Q: What does SevenNet-l3i5 (machine-learned potential) give for Ba3MgO in Pm-3m?
A: The shear modulus (Hill average) is 9.63 GPa, the Young's modulus (Hill average) is 22.94 GPa, the elastic constant C11 is 27.30 GPa, the elastic constant C12 is 4.94 GPa, the elastic constant C44 is 8.71 GPa and the Poisson's ratio (Hill average) is 0.192.

Q: What does PET-OMat-S (machine-learned potential) give for NiCo2SiGe in P-6m2?
A: The shear modulus (Hill average) is 66.35 GPa, the Young's modulus (Hill average) is 177.5 GPa, the elastic constant C11 is 270.1 GPa, the elastic constant C12 is 179.5 GPa, the elastic constant C13 is 109.8 GPa and the elastic constant C33 is 300.7 GPa.

Q: What does DFT-r2SCAN give for Mg3CoMn6O16 in P3m1 (remark: not the ground state)?
A: The shear modulus (Hill average) is 75.77 GPa, the Young's modulus (Hill average) is 197.1 GPa, the highest zone-centre vibration of the computed cell is 732.8 cm⁻¹, the largest spin moment on one atom is 2.639 μB, the energy of mixing from Mg2Mn3O8 and Co2Mn3O8 in the P63mc structure is -5.188 meV/atom and the Poisson's ratio (Hill average) is 0.300.

Task: estimate the DFT-PBEsol result for antiperovskite Y3InC.
Answer: shear modulus (Hill average) 67.37 GPa, Young's modulus (Hill average) 159.4 GPa, elastic constant C11 180.9 GPa, elastic constant C12 35.13 GPa, elastic constant C44 63.94 GPa and Poisson's ratio (Hill average) 0.183

Task: estimate the SevenNet-0 (machine-learned potential) result for NaRhF6 in R-3 (remark: doubtful: it relaxed to a cell whose proportions differ from the given one's by over 8%).
Answer: shear modulus (Hill average) 4.16 GPa, Young's modulus (Hill average) 10.48 GPa, elastic constant C11 11.91 GPa, elastic constant C12 2.70 GPa, elastic constant C13 6.19 GPa and elastic constant C33 13.33 GPa

Task: estimate the DFT-PBEsol result for silicon ditelluride in I-42d.
Answer: shear modulus (Hill average) 9.81 GPa, Young's modulus (Hill average) 24.71 GPa, elastic constant C11 35.14 GPa, elastic constant C12 -2.24 GPa, elastic constant C13 17.59 GPa and elastic constant C33 25.40 GPa

Q: What does DFT-PBEsol give for Al2NP in Pmn21?
A: The shear modulus (Hill average) is 51.33 GPa, the Young's modulus (Hill average) is 134.7 GPa, the Poisson's ratio (Hill average) is 0.312, the Vickers hardness (empirical estimate) is 7.751 GPa, the longitudinal speed of sound in a polycrystal is 8.157 km/s and the transverse speed of sound in a polycrystal is 4.267 km/s.

Task: estimate the PET-OMat-S+D3(BJ) (machine-learned potential) result for Sc5InYN7 in R3m.
Answer: shear modulus (Hill average) 133.0 GPa, Young's modulus (Hill average) 324.4 GPa, elastic constant C11 382.1 GPa, elastic constant C12 103.0 GPa, elastic constant C13 96.51 GPa and elastic constant C33 376.9 GPa

Task: estimate the DFT-PBEsol result for Ca2MgTeO6 in C2/m.
Answer: shear modulus (Hill average) 68.13 GPa, Young's modulus (Hill average) 174.4 GPa, highest zone-centre vibration of the computed cell 736.8 cm⁻¹, Poisson's ratio (Hill average) 0.280, longitudinal speed of sound in a polycrystal 6.923 km/s and transverse speed of sound in a polycrystal 3.828 km/s

Task: estimate the MACE-MPA-0+D3(BJ) (machine-learned potential) result for Ag2ZnSnS3Te in Cm.
Answer: shear modulus (Hill average) 11.64 GPa, Young's modulus (Hill average) 32.45 GPa, Poisson's ratio (Hill average) 0.394, longitudinal speed of sound in a polycrystal 3.531 km/s, transverse speed of sound in a polycrystal 1.478 km/s and elastic Debye temperature 171.8 K

Q: What does PET-OMat-S+D3(BJ) (machine-learned potential) give for YGaTe3 in Cmc21?
A: The shear modulus (Hill average) is 13.15 GPa, the Young's modulus (Hill average) is 33.72 GPa and the Poisson's ratio (Hill average) is 0.283.

Q: What does MACE-MPA-0 (machine-learned potential) give for Zn3As2O8 in P-1?
A: The shear modulus (Hill average) is 29.76 GPa, the Young's modulus (Hill average) is 77.48 GPa, the Poisson's ratio (Hill average) is 0.302, the longitudinal speed of sound in a polycrystal is 4.731 km/s, the transverse speed of sound in a polycrystal is 2.521 km/s and the elastic Debye temperature is 357.3 K.

Task: estimate the EAM (force field) result for Ni9Cu2Ag in C2/m.
Answer: shear modulus (Hill average) 60.99 GPa, Young's modulus (Hill average) 159.4 GPa, highest zone-centre vibration of the computed cell 300.2 cm⁻¹, energy of mixing from Ni3Cu and Ni3Ag in the R-3m structure 11.06 meV/atom, Poisson's ratio (Hill average) 0.307 and longitudinal speed of sound in a polycrystal 4.912 km/s

Task: estimate the rVV10 result for PbCdBr2I2 in C2/m.
Answer: shear modulus (Hill average) 7.77 GPa, Young's modulus (Hill average) 20.50 GPa and Poisson's ratio (Hill average) 0.318

Task: estimate the MACE-MPA-0 (machine-learned potential) result for BaAu2SiTe4 in I222.
Answer: shear modulus (Hill average) 7.56 GPa, Young's modulus (Hill average) 20.43 GPa, Poisson's ratio (Hill average) 0.351, longitudinal speed of sound in a polycrystal 2.261 km/s, transverse speed of sound in a polycrystal 1.083 km/s and elastic Debye temperature 111.4 K

Q: What does MACE-MPA-0+D3(BJ) (machine-learned potential) give for CdHgZn2Te3Se in Cm?
A: The shear modulus (Hill average) is 14.80 GPa, the Young's modulus (Hill average) is 40.13 GPa, the highest zone-centre vibration of the computed cell is 188.2 cm⁻¹, the energy of mixing from CdHgZn2Se4 and CdHgZn2Te4 in the P-42m structure is 9.793 meV/atom, the Poisson's ratio (Hill average) is 0.356 and the longitudinal speed of sound in a polycrystal is 3.263 km/s.